DFT results

We ran GGA-PBE on the (010) surface of TaW (Cmmm) (film 4.6 angstroms in thickness) and found that its mean distance to the nearest neighbour is 2.681 Å, its distance between the film's outermost nuclei is 2.295 Å and its shortest distance between two atoms is 2.561 Å.
When a (10-10)-oriented slab of PtSn (thickness of about 7 Å, with substitution of the outermost Sn by Ge) is calculated with GGA-PBEsol, the mean distance to the nearest neighbour is 2.577 Å, the height between the outermost atoms is 4.711 Å and the distance from a replaced site to the nearest atom of the rest of the film is 2.541 Å.
When the (110) surface of Ti2RuCu (P4/mmm) (6.5 Å film) is calculated with r²SCAN, the mean distance to the nearest neighbour is 2.570 Å, the distance between the film's outermost nuclei is 4.408 Å and the shortest distance between two atoms is 2.520 Å.
When the (100) surface of digallium pentatelluride (I4/m) (film 11.8 angstroms in thickness) is calculated with r²SCAN, the mean distance to the nearest neighbour is 2.668 Å, the distance between the film's outermost nuclei is 11.03 Å and the shortest distance between two atoms is 2.582 Å.
When the (11-20) surface of TaCu (P-6m2) (9.8 Å film) is calculated with GGA-PBE, the mean distance to the nearest neighbour is 2.604 Å, the distance between the film's outermost nuclei is 8.146 Å and the shortest distance between two atoms is 2.496 Å.
When the (11-20) surface of SnP (P-3m1) (6.2 Å film) is calculated with GGA-PBE, the mean distance to the nearest neighbour is 2.421 Å, the distance between the film's outermost nuclei is 4.272 Å and the shortest distance between two atoms is 2.209 Å.
We ran GGA-PBEsol on the (110) surface of FeRu (P4/mmm) (film 7.3 angstroms in thickness) (remark: doubtful) and found that its mean distance to the nearest neighbour is 2.397 Å, its distance between the film's outermost nuclei is 5.406 Å and its shortest distance between two atoms is 2.374 Å.
When the (110) surface of SnPtSe4 (Imma) (film 10.9 angstroms in thickness) is calculated with GGA-PBE, the mean distance to the nearest neighbour is 2.528 Å, the distance between the film's outermost nuclei is 9.121 Å and the shortest distance between two atoms is 2.437 Å.
We ran GGA-PBEsol on the (001) surface of hafnium oxide (Pbca) (film 15.1 angstroms in thickness) and found that its mean distance to the nearest neighbour is 2.064 Å, its distance between the film's outermost nuclei is 14.38 Å and its shortest distance between two atoms is 1.966 Å.
We ran GGA-PBE on the (010) surface of YScInN3 (Imm2) (film 9.5 angstroms in thickness) and found that its mean distance to the nearest neighbour is 2.274 Å, its distance between the film's outermost nuclei is 7.121 Å and its shortest distance between two atoms is 2.195 Å.
When a (001)-oriented slab of tungsten disilicide (thickness of about 12 Å, with substitution of the outermost Si by Ge) is calculated with GGA-PBE, the mean distance to the nearest neighbour is 2.623 Å, the height between the outermost atoms is 10.83 Å and the distance from a replaced site to the nearest atom of the rest of the film is 2.743 Å.
When the (110) surface of Hf2Ta3C5 (I4/mmm) (film 4.5 angstroms in thickness) is calculated with GGA-PBE, the mean distance to the nearest neighbour is 2.194 Å, the distance between the film's outermost nuclei is 2.321 Å and the shortest distance between two atoms is 2.150 Å.